First-principles data

Rb₂NbMnF₆ in Fm3̄m was studied in SCAN+rVV10 (remark: doubtful), where its direction-averaged hole mass mh (harmonic mean) equals 8.025 m_e.
HgZn7Te8 in P3m1 was studied in PBEsol, where its direction-averaged hole mass mh (harmonic mean) equals 0.222 m_e, its GH equals 22.22 GPa, its polycrystalline Young's modulus (Hill) equals 57.89 GPa, its elastic stiffness constant C11 equals 79.79 GPa and its elastic stiffness constant C12 equals 36.12 GPa.
Within LDA, Cs₂PdH₂ in I4/mmm is found to have a direction-averaged hole mass mh (harmonic mean) of 0.911 m_e.
Within PBEsol, Rb₄PdPtH₄ in Cmmm is found to have a direction-averaged hole mass mh (harmonic mean) of 0.552 m_e, a GH of 8.58 GPa, a polycrystalline Young's modulus (Hill) of 22.01 GPa, a Poisson's ratio (Voigt–Reuss–Hill average) of 0.283 and a longitudinal wave speed cL in a polycrystal of 2.440 km s⁻¹.
strontium selenogallate in I422 was studied in r2SCAN+D4, where its direction-averaged hole mass mh (harmonic mean) equals 0.708 m_e and its maximum zone-centre phonon frequency ω_max of the modelled cell equals 291.7 1/cm.
ZnAt₂ in P4₂/nmc was studied in HLE17 (remark: doubtful), where its direction-averaged hole mass mh (harmonic mean) equals 1.383 m_e.
Within TASK, aluminum orthoniobate in P2/c (remark: doubtful) is found to have a direction-averaged hole mass mh (harmonic mean) of 2.025 m_e.
Within r2SCAN, Fr₂AgSbBr₂Cl₄ in I4/mmm is found to have a direction-averaged hole mass mh (harmonic mean) of 0.358 m_e.
Within BEEF-vdW, CsAgSe in P6₃/mmc is found to have a direction-averaged hole mass mh (harmonic mean) of 0.133 m_e.
Ba₂ZrS₂Se₂ in I4/mmm was studied in r2SCAN (remark: doubtful), where its direction-averaged hole mass mh (harmonic mean) equals 0.856 m_e.
Within SCAN, Ir₂SbAsSe₂ in P2₁ is found to have a direction-averaged hole mass mh (harmonic mean) of 0.417 m_e.
CrAlS₃ in Cmc2₁ was studied in rVV10 (remark: doubtful), where its direction-averaged hole mass mh (harmonic mean) equals 1.764 m_e.
Within mBEEF, MgPbF₆ in Fm3̄m (remark: doubtful) is found to have a direction-averaged hole mass mh (harmonic mean) of 3.115 m_e.
Ca₃CdO₄ in Pm3̄m was studied in vdW-DF, where its direction-averaged hole mass mh (harmonic mean) equals 0.959 m_e, its GH equals 69.19 GPa, its polycrystalline Young's modulus (Hill) equals 170.6 GPa, its maximum zone-centre phonon frequency ω_max of the modelled cell equals 378.1 1/cm, its enthalpy of mixing ΔH_mix from the Fm3̄m end members CaO and CdO equals -14.92 meV per atom and its Poisson's ratio (Voigt–Reuss–Hill average) equals 0.233.
ordered HgSe₀.₅S₀.₅ in C2/m was studied in r2SCAN, where its direction-averaged hole mass mh (harmonic mean) equals 0.429 m_e.
GaGeP in P3m1 was studied in r2SCAN+SOC, where its direction-averaged hole mass mh (harmonic mean) equals 0.148 m_e.